TPSS gives a neutral vacant O site (Va_O) in scheelite-type ZrGeO4 (24-atom cell, from the pure elements) (remark: doubtful: it includes the strain energy of another functional's geometry) a defect formation enthalpy ΔH_f of 3.9 eV.
revTPSS gives neutral Ge on the Sn site (Ge_Sn) in hexagonal ordered Sn0.25Ge0.75 in P6_3mc (32-atom cell, Sn-rich) (remark: doubtful: it includes the strain energy of another functional's geometry) a defect formation enthalpy ΔH_f of -0.2 eV.
DFT-r2SCAN gives a neutral vacant Ta site (Va_Ta) in trigonal TaNbN in P31m (27-atom cell, from the pure elements) a defect formation enthalpy ΔH_f of 2.7 eV.
PBE+D3(BJ) predicts that a neutral native Nb interstitial (Nb_i) in trigonal SnHfNb2S8 in P3m1 (48-atom cell, from the pure elements) has a defect formation enthalpy ΔH_f of -1.4 eV.
MACE-MPA-0 (machine-learned potential) gives neutral Zr on the Si site (Zr_Si) in rhombohedral ZrSiC2 in R3m (28-atom cell, from the pure elements) a defect formation enthalpy ΔH_f of -1.1 eV.
DFT-PBEsol gives a neutral vacant Al site (Va_Al) in cubic Laves phase LuAl2 in Fd-3m (24-atom cell, Al-rich) a defect formation enthalpy ΔH_f of 2.1 eV.
DFT-PBEsol gives a neutral vacant Mg site (Va_Mg) in cubic ordered Mg0.75Zn0.25O in Pm-3m (32-atom cell, from the pure elements) a defect formation enthalpy ΔH_f of 7.6 eV.
DFT-PBEsol gives a neutral vacant N site (Va_N) (next to 5 Hf and 1 Zr) in tetragonal ordered Hf0.75Zr0.25N in P4/mmm (32-atom cell, from the pure elements) a defect formation enthalpy ΔH_f of 3.6 eV.
SevenNet-0 (machine-learned potential) gives a neutral vacant O site (Va_O) (site 8 of 8) in monoclinic Zn3Al2SnO8 in Cm (28-atom cell, from the pure elements) a defect formation enthalpy ΔH_f of 4.6 eV.
DFT-PBE gives a neutral Nb vacancy in YNbSi4 in Amm2 (30-atom cell, from the pure elements) (remark: doubtful: it includes the strain energy of another functional's geometry) a defect formation enthalpy ΔH_f of 2.6 eV.
PET-OMat-S (machine-learned potential) predicts that a neutral Ti vacancy in HfZrTiN3 in P3m1 (24-atom cell, from the pure elements) has a defect formation enthalpy ΔH_f of 2.9 eV.
RPBE gives a neutral C interstitial in NbMoAlC in P-6m2 (32-atom cell, from the pure elements) (remark: doubtful: it includes the strain energy of another functional's geometry) a defect formation enthalpy ΔH_f of 0.9 eV.
SCAN predicts that a neutral vacant La site (Va_La) in hexagonal LaRh3B2 in P6/mmm (36-atom cell, from the pure elements) (remark: doubtful: it includes the strain energy of another functional's geometry) has a defect formation enthalpy ΔH_f of 3.0 eV.
PET-OMat-S (machine-learned potential) gives a neutral vacant Ge site (Va_Ge) in cubic Ta4GeC3 in P-43m (64-atom cell, from the pure elements) a defect formation enthalpy ΔH_f of 1.6 eV.
optB88-vdW gives a neutral interstitial Li atom (Li_i) in tetragonal ordered Ba0.5Sr0.5TiO3 in P4mm (30-atom cell, from the pure elements) (remark: doubtful: it includes the strain energy of another functional's geometry) a defect formation enthalpy ΔH_f of 0.7 eV.
DFT-r2SCAN gives a neutral Ge vacancy (site 3 of 5) in SiGe5N8 in Cc (28-atom cell, from the pure elements) (remark: doubtful: it includes the strain energy of another functional's geometry) a defect formation enthalpy ΔH_f of 9.0 eV.
r²SCAN+rVV10 gives a neutral native F interstitial (F_i) in orthorhombic Ta2F in Fmmm (36-atom cell, Ta-rich) (remark: doubtful: it includes the strain energy of another functional's geometry) a defect formation enthalpy ΔH_f of -1.0 eV.
SevenNet-l3i5 (machine-learned potential) gives a neutral vacant W site (Va_W) (site 1 of 4) in trigonal ordered WSe1.75Te0.25 in P3m1 (36-atom cell, from the pure elements) (remark: doubtful: it includes the strain energy of another functional's geometry) a defect formation enthalpy ΔH_f of 1.9 eV.
BLYP predicts that a neutral vacant O site (Va_O) (site 3 of 4) in orthorhombic Hf2TiSiO8 in Cmm2 (24-atom cell, from the pure elements) (remark: doubtful: it includes the strain energy of another functional's geometry) has a defect formation enthalpy ΔH_f of 5.8 eV.
DFT-PBE gives a neutral vacant Cd site (Va_Cd) in zinc-blende CdO (32-atom cell, O-rich) (remark: doubtful) a defect formation enthalpy ΔH_f of 2.9 eV.
MACE-MPA-0 (machine-learned potential) gives a neutral interstitial H atom (H_i) in dhcp Al (48-atom cell, from the pure elements) a defect formation enthalpy ΔH_f of 0.5 eV.
DFT-r2SCAN predicts that a neutral Ga-on-As antisite (next to 1 Al and 3 Ga) in Ga2AlAs3 in P3m1 (54-atom cell, from the pure elements) (remark: doubtful: it includes the strain energy of another functional's geometry) has a defect formation enthalpy ΔH_f of 2.5 eV.
DFT-PBE gives a neutral vacant P site (Va_P) (site 2 of 4) in trigonal ordered Ga0.75Al0.25P in P3m1 (32-atom cell, from the pure elements) a defect formation enthalpy ΔH_f of 3.1 eV.
DFT-PBE predicts that a neutral vacant Cu site (Va_Cu) in monoclinic Na2Cu2TeO6 in C2/m (33-atom cell, from the pure elements) has a defect formation enthalpy ΔH_f of 1.6 eV.
DFT (LDA) gives a neutral vacant P site (Va_P) (site 5 of 6) in trigonal ordered In0.5Ga1.5BP3 in P3m1 (36-atom cell, from the pure elements) (remark: doubtful: it includes the strain energy of another functional's geometry) a defect formation enthalpy ΔH_f of 3.1 eV.
DFT-PBEsol gives a neutral Pb vacancy (site 1 of 2) in PbGeC2 in P3m1 (32-atom cell, from the pure elements) a defect formation enthalpy ΔH_f of 4.5 eV.
MACE-MPA-0 (machine-learned potential) predicts that a neutral native N interstitial (N_i) in monoclinic GeSi2N4 in P2_1/m (28-atom cell, from the pure elements) has a defect formation enthalpy ΔH_f of 4.4 eV.
DFT-r2SCAN predicts that a neutral vacant Mg site (Va_Mg) (site 1 of 2) in hexagonal SrMg2 in P6_3/mmc (36-atom cell, Mg-rich) has a defect formation enthalpy ΔH_f of 1.0 eV.
MACE-MPA-0 (machine-learned potential) predicts that a neutral vacant In site (Va_In) (site 1 of 6) in trigonal ordered In0.75Ga0.25N in P3m1 (48-atom cell, from the pure elements) has a defect formation enthalpy ΔH_f of 5.2 eV.
DFT-PBE predicts that a neutral Ti-on-Sr antisite in Sr2TiMnO6 in Fm-3m (40-atom cell, from the pure elements) (remark: not the ground state; doubtful: it includes the strain energy of another functional's geometry) has a defect formation enthalpy ΔH_f of 2.1 eV.
PET-OMAD-S (machine-learned potential) gives a neutral vacant C site (Va_C) (4-fold site) in hexagonal TaSiC2 in P6_3mc (32-atom cell, from the pure elements) a defect formation enthalpy ΔH_f of 0.8 eV.
PET-OMat-S (machine-learned potential) predicts that neutral Sb on the As site (Sb_As) (site 2 of 2) in monoclinic ordered InP0.2As0.4Sb0.4 in Cm (30-atom cell, from the pure elements) has a defect formation enthalpy ΔH_f of 0.3 eV.